Relaxed structures from a DFT study of the aqueous cleavage of the Y-O bond of YF2(H2O)-OY(OH)2(H2O) (a cluster model of Y2O3) by HCl; 3 further explicit waters, its parts already together

They can include metastable forms and fragments. Learned potentials proposed many of the starting structures.

An intermediate (1 Cl, 2 F, 13 H, 8 O and 2 Y atoms, singlet), relaxed in B3LYP-D4 in a continuum of water:
26
pbc="F F F"
O -2.845 1.241 0.906
Y -1.309 -0.191 0.649
O -2.607 -1.783 1.968
O -0.102 -2.256 0.356
O 0.018 0.767 -0.894
Y 2.245 0.393 -1.203
O 2.312 0.754 1.132
F 2.123 -1.729 -0.842
F 4.358 0.628 -1.255
Cl 1.945 0.123 -3.846
O 0.098 0.275 2.294
O 2.255 2.816 -1.443
O -2.559 -1.202 -1.207
H -3.705 1.664 0.99
H -3.242 -1.42 2.605
H 0.766 -2.137 -0.123
H -0.548 -3.004 -0.069
H -2.135 -2.486 2.441
H -0.11 0.943 2.962
H -0.431 1.308 -1.559
H 3.034 0.357 1.64
H 1.437 0.57 1.655
H 1.431 3.272 -1.678
H 2.956 3.263 -1.944
H -3.332 -0.718 -1.54
H -2.052 -1.45 -1.996

An intermediate (1 Cl, 2 F, 13 H, 8 O and 2 Y atoms, singlet), relaxed in B3LYP-D4 in a continuum of water:
26
pbc="F F F"
O 0.881 -1.255 1.44
Y -1.25 -0.73 1.014
O -2.544 -2.047 1.996
O -2.704 0.421 -0.517
O -0.203 -0.809 -1.225
Y 0.899 1.479 -1.539
O 0.273 2.542 0.486
F -1.14 1.789 -2.115
F 1.852 3.276 -2.026
Cl 1.881 0.279 -3.701
O -1.094 1.131 2.145
O 2.309 0.366 -0.003
O 1.386 -2.832 -0.631
H 1.184 -1.386 2.349
H -3.072 -2.648 2.529
H -2.201 1.001 -1.151
H -3.387 0.98 -0.117
H -0.278 2.029 1.184
H 1.004 2.956 0.969
H 0.434 -1.586 -1.197
H -0.831 -0.997 -1.942
H -1.881 1.6 2.458
H 1.8 -0.266 0.618
H 3.038 -0.155 -0.374
H 2.31 -2.754 -0.91
H 1.334 -2.383 0.261

An intermediate (1 Cl, 2 F, 13 H, 8 O and 2 Y atoms, singlet), relaxed in B3LYP-D4 in a continuum of water:
26
pbc="F F F"
O -0.373 -0.337 2.362
Y -1.479 0.012 0.467
O 2.052 -0.333 1.629
O -0.677 -2.223 0.008
O 0.06 0.086 -1.579
Y 2.458 -0.081 -0.681
O -2.917 -0.319 -1.478
F 1.797 -2.112 -0.873
F 4.49 -0.217 -0.192
Cl 3.026 0.385 -3.243
O -0.766 2.098 0.258
O 1.73 2.09 -0.181
O -3.429 0.218 1.373
H -0.498 0.29 3.088
H 1.069 -0.34 1.973
H -0.736 -2.842 0.751
H 0.265 -2.266 -0.311
H 2.496 -1.084 2.049
H 1.949 2.798 -0.805
H -0.137 -0.608 -2.23
H -2.598 -0.806 -2.254
H -3.833 -0.606 -1.342
H 0.707 2.159 0.009
H -0.089 0.927 -2.044
H -3.535 0.363 2.323
H -1.035 2.748 0.922

The products' complex (1 Cl, 2 F, 13 H, 8 O and 2 Y atoms, singlet), relaxed in B3LYP-D4 in a continuum of water:
26
pbc="F F F"
O 1.275 -1.145 0.804
Y -0.932 -0.882 0.825
O -1.414 -1.661 2.732
O -3.309 -1.022 0.251
O -0.91 -0.241 -1.498
Y 2.103 2.211 -1.432
O 1.095 2.605 0.629
F 0.211 1.963 -2.362
F 2.898 4.144 -1.408
Cl 3.502 1.428 -3.552
O -0.964 1.297 1.233
O 2.896 0.343 -0.347
O -1.043 -3.062 -0.303
H 1.717 -1.631 1.514
H -1.752 -2.078 3.529
H -3.949 -0.936 0.975
H -3.639 -0.447 -0.458
H 0.226 2.079 0.904
H 0.962 3.527 0.893
H -0.729 -0.922 -2.161
H -0.513 0.6 -1.846
H -1.343 1.626 2.06
H 2.215 -0.31 0.157
H 3.549 -0.217 -0.792
H -0.306 -3.676 -0.153
H -1.848 -3.592 -0.193
